Computed values

Task: estimate the HSE06+D3 result for monoclinic Cd$_4$(NO$_3$)F$_7$ (Cm).
Answer: net magnetization 0.00 μB/atom

Q: What does r2SCAN+rVV10 give for Li11Ga4C24 (P-3m1)?
A: The net magnetization is 0.00 μB/atom.

Q: What does r²SCAN give for Tl4V2O7 (P-3m1)?
A: The net magnetization is 0.00 μB/atom.

Q: What does r²SCAN give for La2Be2SiO7 (C2/c)?
A: The net magnetization is 0.00 μB/atom.

Q: What does GGA-PBEsol give for KTi6N8 (P21/m)?
A: The net magnetization is 0.00 μB/atom.

Task: estimate the r²SCAN result for TaPt6Cu2 (P-31m).
Answer: net magnetization 0.00 μB/atom

Task: estimate the HSEsol result for triclinic GdAg$_{15}$Al$_7$[BO$_3$(OH)](BO$_4$)$_7$ (P1) (remark: the magnetic order is undecided).
Answer: net magnetization 0.11 μB/atom

Q: What does r2SCAN+rVV10 give for tetragonal Bi$_2$O$_2$Te (I4/mmm)?
A: The net magnetization is 0.00 μB/atom.

Task: estimate the r²SCAN result for LaScN2 (P63/mmc).
Answer: net magnetization 0.00 μB/atom

Task: estimate the r²SCAN result for tetragonal CrNb$_4$S$_4$ (I4/m).
Answer: net magnetization 0.00 μB/atom

Q: What does r²SCAN give for tetragonal MgCdZnF$_6$ (P4$_2$nm)?
A: The net magnetization is 0.00 μB/atom.

Q: What does r²SCAN give for hexagonal Li$_2$Ga (P6/mmm)?
A: The net magnetization is 0.00 μB/atom.

Task: estimate the r²SCAN result for Be10AlCl3F20 (C2).
Answer: net magnetization 0.00 μB/atom

Task: estimate the r2SCAN+rVV10 result for tetragonal Li$_2$VF$_6$ (P4$_2$/mnm) (remark: the magnetic order is undecided).
Answer: net magnetization 0.11 μB/atom

Task: estimate the r²SCAN result for orthorhombic CaReO$_4$ (Cmcm).
Answer: net magnetization 0.00 μB/atom

Q: What does r²SCAN give for In2Mo3O12 (C2/c)?
A: The net magnetization is 0.00 μB/atom.

Task: estimate the r2SCAN+rVV10 result for Nb4C3Bi2 (P-3m1).
Answer: net magnetization 0.00 μB/atom

Task: estimate the r²SCAN result for monoclinic ZnBeScAlO$_5$ (Pc).
Answer: net magnetization 0.00 μB/atom

Task: estimate the r2SCAN+rVV10 result for monoclinic Ba$_2$AgO$_3$ (C2/m) (remark: the magnetic order is undecided).
Answer: net magnetization 0.07 μB/atom

Task: estimate the r2SCAN+rVV10 result for tetragonal Na$_4$Ag$_2$MnCl$_8$ (I4/mmm).
Answer: net magnetization 0.00 μB/atom

Task: estimate the r²SCAN result for orthorhombic Ni$_3$Cu$_6$Ag$_2$Au$_2$Al$_6$ (Cmmm).
Answer: net magnetization 0.00 μB/atom

Q: What does rev-vdW-DF2 give for trigonal MoTeSe (P321)?
A: The net magnetization is 0.00 μB/atom.

Task: estimate the r²SCAN result for GeAs (P-1).
Answer: net magnetization 0.00 μB/atom

Q: What does r²SCAN give for almandine garnet Fe$_3$Al$_2$Si$_3$O$_{12}$?
A: The net magnetization is 0.20 μB/atom.